DFT results

DFT-PBEsol predicts that tetragonal P42/nmc HfO₂ with Si and Ce substituting 6.25% and 6.25% of the cations, respectively (zero pressure, one Hf₂₈Si₂Ce₂O₆₄ SQS) (remark: the same calculation in r2SCAN+rVV10 missed its lab check; the tetragonal cell is distorted, and is tetragonal only on average; the cell is held, and may deform if free; linear only in small fields) has an average clamped static dielectric constant of 50.5, a smallest principal static relative permittivity, strain-clamped of 20.9, an ε2^S (static, ε1^S ≤ ε2^S ≤ ε3^S, principal values) of 59.6 and a largest principal static εr at constant strain of 71.1.
DFT-PBEsol predicts that monoclinic (P21/c) Hf0.5Zr0.5O2 with La on 6.25% of the cation sites, compensating vacancies on 1.56% of the O sites and uncompensated vacancies on 1.56% of the O sites (stress-free, one quasi-random Hf15Zr15La2O62 cell) (remark: not checked against measurements; the gap is narrow, which makes responses unsure) has an average clamped static dielectric constant of 22.3, a direction-averaged optical permittivity of 6.44, a smallest principal static relative permittivity, strain-clamped of 17.6, an ε2^S (static, ε1^S ≤ ε2^S ≤ ε3^S, principal values) of 22.4 and a largest principal static εr at constant strain of 26.9.